When Al substituting for Ni at the asymmetric 52.2° grain boundary (3 -4 0)/(2 -11 10) (Σ75) in CsCl-type NiAl (lowest arrangement found, 1.63 antisite atoms per nm²) is calculated with DFT (r2SCAN) (remark: not checked against measurements; a lower structure may exist), the mean energy of segregation per antisite defect from a substitutional lattice site in bulk NiAl (negative if exothermic) is -1.67 eV.